α-aluminum oxide (R-3c), nearest-neighbor Ca_Al–Zn_Al pair, in its lowest form at each charge; r2SCAN (remark: the supercell may bias an open shell's anisotropy; not checked against measurements); lowest principal elastic dipole moment at charge -1 and EF = Ev (positive sign: defect expands the lattice): 14.6 eV; elastic dipole P_mid (intermediate eigenvalue, positive for outward expansion of the crystal), charge -1, EF = VBM: 30.1 eV; highest principal component of the elastic dipole tensor, P_max (charge state -1, Fermi level at the valence band maximum, positive for expansion of the host): 35.0 eV
diamond-cubic germanium (Fd-3m), nearest-neighbor As_Ge–V_Ge pair, in its lowest form at each charge; HSE06; lowest principal elastic dipole moment at charge -2 and EF = Ev (positive sign: defect expands the lattice): -14.1 eV; elastic dipole P_mid (intermediate eigenvalue, positive for outward expansion of the crystal), charge -2, EF = VBM: -5.5 eV; highest principal component of the elastic dipole tensor, P_max (charge state -2, Fermi level at the valence band maximum, positive for expansion of the host): -3.3 eV